When a C atom (bonded to 3 H and N) of intact adsorbed MeNH2 on bare CoSi2(111), ending in a Si-Co-Si trilayer (coverage 0.91 per nm²) is calculated with RPBE ΔSCF on r2SCAN+rVV10 geometries (remark: not checked against measurements), the core-level C 1s binding-energy shift (relative to C bonded to 3 H and N in gaseous MeNH2, after adding the adsorbate-free surface's work function) is -0.27 eV. We ran r2SCAN ΔSCF on r2SCAN+rVV10 geometries on a C atom (in a molecule with no bond to the surface; bonded to O and 2 C; one of 2 alike) of intact adsorbed acetylacetone (enol) on (101) face of alpha-cristobalite SiO2 carrying 4.9 hydroxyls per square nanometre as single silanols (θ = 0.61 nm⁻²) (remark: not checked against measurements) and found that its core-level C 1s binding-energy shift (relative to C bonded to O and 2 C in gaseous Hacac, 1.25, 1.43 and 1.50 Å from its heavy neighbours) is 0.32 eV, its initial-state part of the C 1s shift (relative to C bonded to O and 2 C in gaseous Hacac, 1.25, 1.43 and 1.50 Å from its heavy neighbours) is 1.11 eV and its final-state (screening) part of the C 1s shift (relative to C bonded to O and 2 C in gaseous Hacac, 1.25, 1.43 and 1.50 Å from its heavy neighbours) is -0.79 eV. When a C atom (in C3H9Si; bonded to 3 H and Si; one of 3 alike) of reacted SiMe3(OEt) (split into C3H9Si (on O) and C2H5O (on Mo)) on half-monolayer (2×1) phase of O in triply coordinated sites on Mo(110) (θ = 0.89 nm⁻²) is calculated with r2SCAN ΔSCF on r2SCAN+rVV10 geometries (remark: not checked against measurements; other products may be lower), the core-level C 1s binding-energy shift (relative to C bonded to 3 H and Si in gaseous SiMe3(OEt), after adding the adsorbate-free surface's work function) is -0.55 eV, the initial-state part of the C 1s shift (relative to C bonded to 3 H and Si in gaseous SiMe3(OEt), after adding the adsorbate-free surface's work function) is 1.25 eV and the final-state (screening) part of the C 1s shift (relative to C bonded to 3 H and Si in gaseous SiMe3(OEt), after adding the adsorbate-free surface's work function) is -1.80 eV. When a C atom (in C6H15HfN2; bonded to 3 H and C; C-C 1.53 Å) of the adsorbed product of the step O-Hf(NEtMe)3* → O-Hf(NEtMe)(NMeCHMe)* + HNEtMe (earlier: Hf(NEtMe)4 binds at O-H and loses NEtMe as HNEtMe) on hydroxylated monoclinic HfO2(-111), with 2.3 terminal OH and 2.3 bridging OH per nm² (coverage 0.76 per nm²) is calculated with r2SCAN ΔSCF on r2SCAN+rVV10 geometries (remark: not checked against measurements; the product may have lower forms), the core-level C 1s binding-energy shift (relative to C bonded to 3 H and C in gaseous Hf(NEtMe)4) is 0.33 eV, the initial-state part of the C 1s shift (relative to C bonded to 3 H and C in gaseous Hf(NEtMe)4) is 1.30 eV and the final-state (screening) part of the C 1s shift (relative to C bonded to 3 H and C in gaseous Hf(NEtMe)4) is -0.97 eV. When a C atom (in C8H24N4Ta; bonded to 3 H and N; one of 8 alike) of the adsorbed product of the step Ta(NMe2)5 → Ta(NMe2)4* + NMe2* on clean Ru(0001) (θ = 0.99 nm⁻²) is calculated with RPBE ΔSCF on r2SCAN+rVV10 geometries (remark: not checked against measurements; the product may have lower forms), the core-level C 1s binding-energy shift (relative to C bonded to 3 H and N in gaseous Ta(NMe2)5, after adding the adsorbate-free surface's work function) is -0.07 eV. When a C atom (in C7H6O; bonded to 3 C) of reacted benzaldehyde (inserted into a surface Si-Si bond) on Si(100)-(2×1), with one OH and one H on each dimer, and every OH on the same side of the row (coverage 0.85 per nm²) is calculated with HSE06 ΔSCF on r2SCAN+rVV10 geometries (remark: not checked against measurements; other products may be lower), the core-level C 1s binding-energy shift (relative to C bonded to 3 C in gaseous benzaldehyde) is -1.67 eV. When a C atom (bonded to O and Co; one of 2 alike) of intact adsorbed Co(CO)3(NO) on bare NiSi(010), in the setting Pnma, whose b is the shortest axis (coverage 0.89 per nm²) is calculated with RPBE ΔSCF on r2SCAN+rVV10 geometries (remark: not checked against measurements; the thin slab distorts; the surface is metastable, as it has a lower form; partly dissociated, with a bond stretched by over 18%; a bond of the surface opens), the core-level C 1s binding-energy shift (relative to C bonded to O and Co in gaseous Co(CO)3(NO), after adding the adsorbate-free surface's work function) is -2.78 eV. We ran r2SCAN ΔSCF on r2SCAN+rVV10 geometries on a C atom (in C7H9Ru; bonded to 3 C and Ru) of the adsorbed product of the step O-H* + Ru(EtCp)2 → O-Ru(EtCp)* + EtCpH on hydroxylated α-Al2O3(0001), with 15.3 bridging OH per nm² (coverage 0.73 per nm²) (remark: not checked against measurements; the product may have lower forms) and found that its core-level C 1s binding-energy shift (relative to C bonded to 3 C and Ru in gaseous Ru(EtCp)2) is -1.10 eV, its initial-state part of the C 1s shift (relative to C bonded to 3 C and Ru in gaseous Ru(EtCp)2) is -0.53 eV and its final-state (screening) part of the C 1s shift (relative to C bonded to 3 C and Ru in gaseous Ru(EtCp)2) is -0.57 eV. We ran HSE06 ΔSCF on r2SCAN+rVV10 geometries on a C atom (in C4H12NSi; bonded to N and 3 C) of the adsorbed product of the step N-H* + SiH2(NHtBu)2 → N-SiH2(NHtBu)* + tBuNH2 on β-Si3N4(0001) (6.0 NH2/nm², 6.0 NH/nm²) (θ = 0.67 nm⁻²) (remark: not checked against measurements; the product may have lower forms) and found that its core-level C 1s binding-energy shift (relative to C bonded to N and 3 C in gaseous SiH2(NHtBu)2) is -0.87 eV. When a C atom (in C2H5Zn; bonded to 2 H, C and Zn) of reacted ZnEt2 (split into C2H5Zn (on W) and C2H5 (on W)) on clean W(110) (θ = 0.88 nm⁻²) is calculated with r2SCAN ΔSCF on r2SCAN+rVV10 geometries (remark: not checked against measurements; other products may be lower), the core-level C 1s binding-energy shift (relative to C bonded to 2 H, C and Zn in gaseous ZnEt2, after adding the adsorbate-free surface's work function) is -1.42 eV, the initial-state part of the C 1s shift (relative to C bonded to 2 H, C and Zn in gaseous ZnEt2, after adding the adsorbate-free surface's work function) is 0.72 eV and the final-state (screening) part of the C 1s shift (relative to C bonded to 2 H, C and Zn in gaseous ZnEt2, after adding the adsorbate-free surface's work function) is -2.14 eV. When a C atom (bonded to 3 H and N; one of 8 alike) of intact adsorbed Hf(NMe2)4 on Ir(111), with a quarter layer of O in fcc hollows (2×2) (coverage 0.98 per nm²) is calculated with RPBE ΔSCF on r2SCAN+rVV10 geometries (remark: not checked against measurements), the core-level C 1s binding-energy shift (relative to C bonded to 3 H and N in gaseous Hf(NMe2)4, after adding the adsorbate-free surface's work function) is -0.99 eV. We ran HSE06 ΔSCF on an added C atom (bonded to 4 Si at 1.80 to 1.93 Å; 5.9 Å into the 4H-SiC from the interface at the C face (000-1) of 4H-SiC) at interstitial C (charge -2; 5.9 Å into the 4H-SiC from the interface at the C face (000-1) of 4H-SiC) in a stack of SiO2 on the {0001} faces of 4H-SiC (remark: atoms' shifts narrowly missed their lab check; one small model of the interface; includes a wider rearrangement of the stack; atoms move off their sites) and found that its core-level C 1s binding-energy shift (relative to the mean line inside the 4H-SiC without the defect) is -1.52 eV. We ran r2SCAN ΔSCF on r2SCAN+rVV10 geometries on a C atom (in C8H10O2Ru; bonded to O and Ru; C-O 1.20 Å, C-Ru 1.84 Å) of the adsorbed product of the step Ru(dmbd)(CO)3 → Ru(dmbd)(CO)2* + CO* (dmbd = 2,3-dimethylbutadiene) on clean TiN(100) surface (θ = 0.86 nm⁻²) (remark: not checked against measurements; the product may have lower forms) and found that its core-level C 1s binding-energy shift (relative to C bonded to O and Ru in gaseous Ru(dmbd)(CO)3, after adding the adsorbate-free surface's work function) is -4.52 eV, its initial-state part of the C 1s shift (relative to C bonded to O and Ru in gaseous Ru(dmbd)(CO)3, after adding the adsorbate-free surface's work function) is -1.73 eV and its final-state (screening) part of the C 1s shift (relative to C bonded to O and Ru in gaseous Ru(dmbd)(CO)3, after adding the adsorbate-free surface's work function) is -2.79 eV. When a C atom (bonded to H, C and 2 Co) of intact adsorbed dicobalt hexacarbonyl tert-butylacetylene on pristine am-InGaZnO4 surface (θ = 0.86 nm⁻²) is calculated with PBEsol ΔSCF on r2SCAN+rVV10 geometries (remark: not checked against measurements; one small patch, and a learned potential made the glass), the core-level C 1s binding-energy shift (relative to C bonded to H, C and 2 Co in gaseous CCTBA) is -0.30 eV. When a C atom (bonded to 3 H and Si; one of 3 alike) of intact adsorbed SiMe3(NMe2) on bare C54-TiSi2(001) (coverage 0.64 per nm²) is calculated with r2SCAN ΔSCF on r2SCAN+rVV10 geometries (remark: not checked against measurements; the thin slab distorts; the surface is metastable, as it has a lower form; a bond of the surface opens; the hole is probably overscreened in this small cell; a charge-transfer final state, so the main line may lie higher), the core-level C 1s binding-energy shift (relative to C bonded to 3 H and Si in gaseous SiMe3(NMe2), after adding the adsorbate-free surface's work function) is -0.27 eV and the final-state (screening) part of the C 1s shift (relative to C bonded to 3 H and Si in gaseous SiMe3(NMe2), after adding the adsorbate-free surface's work function) is -1.19 eV. We ran r2SCAN ΔSCF on r2SCAN+rVV10 geometries on a C atom (in C2H6N; bonded to 3 H and N; one of 2 alike) of the adsorbed product of the step Hf(NMe2)4 → Hf(NMe2)3* + NMe2* on clean GaN(10-10) surface (θ = 1.01 nm⁻²) (remark: not checked against measurements; the product may have lower forms) and found that its core-level C 1s binding-energy shift (relative to C bonded to 3 H and N in gaseous Hf(NMe2)4) is -0.64 eV, its initial-state part of the C 1s shift (relative to C bonded to 3 H and N in gaseous Hf(NMe2)4) is 0.77 eV and its final-state (screening) part of the C 1s shift (relative to C bonded to 3 H and N in gaseous Hf(NMe2)4) is -1.41 eV.